Simulation summary

Compound, Symmetry, Case, Method, Result
WGeSi(110) surface, I4mm, 4.6 Å film, PBEsol, average nearest-neighbor distance 2.530 Å; extent of the slab's atomic coordinates along the surface normal 2.925 Å; separation of the closest pair of atoms 2.479 Å
InGa2P3, P3m1, "neutral P vacancy (next to 4 Ga), 24-atom cell, from the pure elements", SevenNet-0 (machine-learned potential), E_f 2.44 eV